{"formula": "CsRbHOCl", "sg": "Cm", "xc": "DFT (r2SCAN)", "a-axis lattice constant [Å]": 13.41, "unit-cell parameter b [Å]": 4.363, "c-axis length [Å]": 4.588, "D_calc [g cm⁻³]": 3.352, "⟨dNN⟩ [Å]": 2.167, "cell angle beta (conventional cell) [deg]": 91.20}
{"formula": "B4 magnesium selenide", "experimental value": "a = 4.145, c = 6.723 Å (hexagonal)", "xc": "hybrid DFT (HSE06)", "a-axis lattice constant [Å]": 4.229, "c-axis length [Å]": 6.813}
{"formula": "trigonal AgAlS2 (silver thioaluminate)", "sg": "P3m1", "case": "Co substituting for Ag (Co_Ag), dopant: Co, 25%", "xc": "hybrid DFT (HSE06)", "a-axis lattice constant [Å]": 3.511, "c-axis length [Å]": 6.746, "mean dopant-site bond length (CN = 4) [Å]": 2.493, "ΔV_atom/V_atom [%]": -2.099}
{"formula": "Y4SbAsSe2", "sg": "P2/m", "xc": "DFT (r2SCAN)", "a-axis lattice constant [Å]": 7.192, "unit-cell parameter b [Å]": 4.168, "c-axis length [Å]": 7.256}